DFT results

Compound & Space group & System & Functional & Remark & Hall carrier density at 295 K from the absolute value of the average Hall coefficient [×10²² cm⁻³] & Hall mobility per nm of mean free path at 295 K [cm²/(V s)] \\
\hline
In$_3$Sr & #194 & r2SCAN-optimized geometry & HSE06 + Boltzmann transport with a constant mean free path & the same calculation in r2SCAN missed its lab check & 1.61 & 2.84 \\
Sn$_2$ZnY & #129 & r2SCAN-optimized geometry & HSE06 + Boltzmann transport with a constant mean free path & the same calculation in r2SCAN missed its lab check & 1.86 & 2.18 \\